Computed values

| Compound | Symmetry | Case | expt. | Functional | Remark | Result |
|---|---|---|---|---|---|---|
| tetragonal Ba6Bi3O2 | I4/mmm | - | - | r2SCAN+rVV10 | - | transparency bandwidth above the lowest plasmon energy 0.83 eV; spectral width of the hyperbolic region 0.00 eV; CIE 1976 a,b chroma 4; CIE 1976 lightness (L*) 58; CIELAB red–green component -1; CIE b* -4 |
| tetragonal LaIrPO | P4/nmm | - | - | Ziman's formula (on r2SCAN's electron-phonon coupling, with PBEsol's spin-orbit correction) | - | d ln ρe-ph/dT at room temperature (r2SCAN, SOC-corrected where applicable) 0.384 % per K |
| CaNi2Al | P63/mmc | - | - | r2SCAN | - | r2SCAN resistivity of a square wire of width 8 nm at room temperature, including any spin-orbit correction 14.0 μΩ-cm; τ_Drude (300 K, r2SCAN, SOC-corrected where applicable) 14.5 fs; r2SCAN Ziman electron-phonon resistivity at 77 K, SOC-corrected where applicable 1.70 μΩ-cm; r2SCAN plasma energy including any spin-orbit correction 5.56 eV; d ln ρe-ph/dT at room temperature (r2SCAN, SOC-corrected where applicable) 0.364 % per K; r2SCAN electrical resistivity anisotropy ratio (max/min, including any SOC correction) 4.48 |
| (010) orthorhombic CsSmMnSe3 surface | Cmcm | - | - | r2SCAN+rVV10 | - | surface energy γ 0.37 J/m² |
| orthorhombic AgCdAlTe3 | C2221 | - | - | r2SCAN+rVV10 | - | density 5.52 g/cm^3; energy relative to competing phases 4 meV atom⁻¹; atomisation energy per atom 3.06 eV atom⁻¹ |
| cubic NiRh2S4 | Fd-3m | - | - | r2SCAN | - | maximum atomic magnetic moment μ_max 0.54 μ_B; magnetic polarization J 0.00 T; absolute value of the spin polarization at EF 0.00 %; FM stabilisation energy against the most favourable competing order -5 meV per magnetic atom |
| monoclinic YGa3N4 | Cm | - | - | Boltzmann equation in r2SCAN | - | relative coherence contribution to the lattice thermal conductivity at room temperature (BTE, r2SCAN) 1.00 %; ratio of largest to smallest principal lattice thermal conductivity at room temperature from the phonon Boltzmann equation at the r²SCAN level 2.17; lowest directional κL at room temperature (r2SCAN) 16.3 W m⁻¹ K⁻¹; mean ratio of phonon line width to phonon frequency at room temperature (DFT-BTE, r2SCAN) 0.70 %; direction-averaged lattice contribution to the thermal conductivity at room temperature from Boltzmann transport theory at the r2SCAN level 24.15 W m⁻¹ K⁻¹ |
| ZnBeTe2 | P-4m2 | temperature: 300 | - | PBEsol | - | maximum directional κ_lat at room temperature from the phonon BTE with PBEsol force constants 22.59 W m⁻¹ K⁻¹; average lattice thermal conductivity of the isotopically pure crystal at room temperature (BTE, PBEsol) 22.93 W m⁻¹ K⁻¹; PBEsol-BTE ratio of four-phonon to total scattering for heat-transporting modes at room temperature 12.9 %; PBEsol BTE phonon MFP at 50% thermal conductivity accumulation at room temperature 158.7 nm; lattice thermal conductivity along the a axis at room temperature from the Boltzmann transport equation with the PBEsol functional 22.59 W m⁻¹ K⁻¹; κL along b at room temperature (BTE, PBEsol) 22.59 W m⁻¹ K⁻¹ |
| CuAu-I ordered InGaAs2 | P-4m2 | - | In0.5Ga0.5As (alloy, F-43m): thermal conductivity = 0.05 W/(cm K) (polycrystal, lattice part, minimum of the alloy series) | HSE06 | - | BTE-calculated a-axis lattice thermal conductivity κL at room temperature at the HSE06 level 23.39 W m⁻¹ K⁻¹; b-axis lattice thermal conductivity at room temperature (HSE06, phonon BTE) 23.39 W m⁻¹ K⁻¹; c-axis lattice thermal conductivity at room temperature from the Boltzmann transport equation with HSE06 19.96 W m⁻¹ K⁻¹; phonon mean free path at 50% cumulative lattice thermal conductivity at room temperature (BTE, HSE06) 239.7 nm; average isotopically pure lattice thermal conductivity at room temperature (BTE, HSE06) 22.36 W m⁻¹ K⁻¹; four-phonon scattering fraction for heat-carrying phonons at room temperature (BTE, HSE06) 11.0 % |
| hexagonal In2BP3O12 | P63/m | - | - | r2SCANh | - | optical dielectric constant 2.65; minimum optical phonon frequency at q = 0 64 cm⁻¹; frequency of the highest optical mode at the Γ point (LO–TO splitting included) 1466 cm⁻¹ |
| monoclinic Ca2MnTiO6 | P21/c | - | - | r2SCAN+U | - | computed direct band gap 2.12 eV |
| rhombohedral manganese carbodiimide (MnCN2) | R-3m | - | - | HSE06, on the structure from r2SCAN | - | optical dielectric constant 4.39 |
| (411) cubic Sc4Ge3 surface | I-43d | - | - | r2SCAN | - | surface energy γ 1.55 J/m² |
| cubic V7Pt | Im-3m | - | - | r2SCAN+DMFT at 600 K with a fixed double counting | - | resistivity change with the assumed scattering rate scaled by 0.1 85 % |
| trigonal TbCrTeO6 | P-31c | gap: HSE06, wavelength: 193, thickness: 500 | - | an independent-particle absorption spectrum (r2SCAN+U, shifted to HSE06's gap) | 4f levels left out | computed optical absorption edge minus bandgap 0.30 eV; n at 193 nm 2.69; refractive-index anisotropy at 193 nm 0.490 |
| tetragonal WMo2O6 | P42/mnm | - | - | r2SCAN+U | without scattering by spins | r2SCAN+U phonon thermal conductivity in the a direction at room temperature from Boltzmann transport theory 26.79 W m⁻¹ K⁻¹; lattice thermal conductivity along the b axis at room temperature (BTE, r2SCAN+U) 26.79 W m⁻¹ K⁻¹; phonon thermal conductivity in the c direction at room temperature from the BTE with r2SCAN+U force constants 24.01 W m⁻¹ K⁻¹; maximum directional κL at room temperature from the r2SCAN+U phonon Boltzmann transport equation 26.79 W m⁻¹ K⁻¹; orientation-averaged κph at room temperature with all elements monoisotopic (Boltzmann transport, r2SCAN with a Hubbard U correction) 26.63 W m⁻¹ K⁻¹ |